Calculations on Sn4Se5S3 (Cm) (+4.5% uniaxial strain along [001]) with r2SCAN+D3(BJ) yield a hole mass (harmonic mean over directions) of 0.772 m_e. With LAK, we obtain for a freestanding sheet of lead selenide (strained +1% along both in-plane axes) a hole mass (harmonic mean over directions) of 0.154 m_e.